DFT results

| compound | symmetry | case | functional | remark | result |
|---|---|---|---|---|---|
| amorphous InGaZnO4 | - | Ga atom (bonded to 4 O; 3.48 Å from the defect) at an O vacancy holding one H (charge +1; as H on metal; the missing O was bonded to 1 In and 3 Ga; nearest metals Ga at 2.0 Å, Ga at 2.3 Å, Ga at 2.4 Å, In at 2.5 Å and Ga at 3.7 Å) | LAK on r2SCAN geometries | such values missed their lab check; a learned potential made the glass | quadrupole coupling C_Q of ⁷¹Ga 17.4 MHz |
| ditantalum nitride | P-3m1, No. 164 | hydrogen atoms randomly occupying nitrogen lattice sites, 12.1 defects per 100 lattice sites, i.e. 36% of the N sublattice | r2SCAN on PBEsol geometries | a cell changed shape, which a film might not allow | density of states at the Fermi level 0.38 states/(eV atom) |
| the reaction CH3C(O)2CHC(CH3)O* → CH3C(O)2CHC(CH2)O* + H* on Ru(10-15) | - | - | rev-vdW-DF2 | not checked against measurements | reaction energy (each species adsorbed separately) -0.70 eV |
| alpha-quartz silica | - | substitutional Pt impurity at the Si site, minimum-energy configuration at every charge state | HSE06 | the spin is unsure; not checked against measurements | relaxation volume (charge +1, Fermi level at the valence band top) -2.7 Å³; relaxation volume (charge +1, Fermi level at the conduction band bottom) 14.2 Å³ |
| Si(111) with top-site H termination (one H per top Si atom) and 5.2 Cl per nm² substituted for H | - | surface unit cell of 1.15 nm² | HSE06//r2SCAN+rVV10 | r2SCAN+rVV10 missed its lab check on level shifts | highest occupied level of the slab (relative to vacuum) -6.09 eV; lowest unoccupied level of the slab (relative to vacuum) -4.41 eV |
| perovskite CaTiO3 with 2 Nb substituting for Ti and 1 Ca vacancy per 8 formula units | - | most stable configuration found, fully relaxed, P1 symmetry, pseudocubic a ≤ b ≤ c | LDA | the same calculation in r2SCAN+rVV10 missed its lab check; the cell is polar, so this may be a frozen ferroelectric's response | soft-mode frequency along a 131 cm-1; soft-mode frequency along b 87 cm-1; soft-mode frequency along c 95 cm-1; soft-mode share of the ionic permittivity along a 0.16; soft-mode share of the ionic permittivity along b 0.27; soft-mode share of the ionic permittivity along c 0.09 |
| amorphous Si3N4 with 4.3×10¹⁴ cm⁻² NH2 and 4.3×10¹⁴ cm⁻² NH | - | bis(ethylcyclopentadienyl)ruthenium adsorbed on a full inhibitor layer of 2,2,6,6-tetramethyl-3,5-heptanedione (enol) (bound by Hthd + NH2* → C11H19O2* + NH3; 1.7 per nm²), less one molecule per cell,, 1.16 nm² surface unit cell | transition-state theory on rev-vdW-DF2//r2SCAN+rVV10 | not checked against measurements; crowded by its periodic images; one patch of a glass that a learned potential made; the reference layer relaxed to a lower form; the slab has a lower form; with estimated vibrations | Arrhenius activation energy of molecular desorption (250 °C) 0.80 eV; log10 of the rate constant of molecular desorption in s⁻¹ (150 °C) 8.7; log10 of the rate constant of molecular desorption in s⁻¹ (250 °C) 10.6; log10 of the rate constant of molecular desorption in s⁻¹ (350 °C) 11.8 |